Simulation summary

r2SCAN+rVV10 predicts that Nb(110) slab, initially bare, with N surface coverage of 9.8 atoms per square nanometre (in-plane supercell area: 0.92 nm2) (remark: a rebuilt layer, which a real surface needn't reach; from a provisional projection) has an ICOHP_avg(N–Nb) for introduced N bound to 6 Nb (the highest of them more than 0.6 Å above that N) of -3.46 eV and an average N-Nb bond order (ICOBI) for added N bonded to 6 Nb (at least one of them more than 0.6 Å above the N) of 0.47.